Computed values

With r2SCAN, against HSE06's band edges, we obtain for interstitial Li in rhombohedral LaAlO3 (space group R-3c) an EC − ED of 0.44 eV and a depth of the defect's deepest level from the nearer band edge of 0.44 eV.
Calculations on orthorhombic ZnCuHf2Ge2 (space group No. 71) with DFT (r2SCAN) yield a magnetic moment per atom of 0.00 Bohr magnetons per atom.
With TASK, we obtain for calcium ferrite-type CaAl2O4 (space group Pnma) a theoretical band-gap energy of 6.40 eV.
With r2SCAN+rVV10, we obtain for HgZnSi2As4 (space group I-4) a shear modulus of 41 GPa and a tensile modulus of 105 GPa.
Calculations on hexagonal AlInS2 (space group No. 186) with r2SCAN+rVV10 yield a K0 of 35 GPa.
Calculations on the (130) surface of LiCu3ZnSi2S7 (space group Cc) with DFT (r2SCAN) yield a surface energy per unit area of 0.45 J m⁻².
Calculations on BaHg (space group Pm-3m) with DFT (r2SCAN) yield a shear modulus of 15 GPa and a tensile modulus of 38 GPa.
With DFT (r2SCAN), we obtain for K2BaAu4 (space group R-3m) a shear modulus of 5 GPa and a tensile modulus of 13 GPa.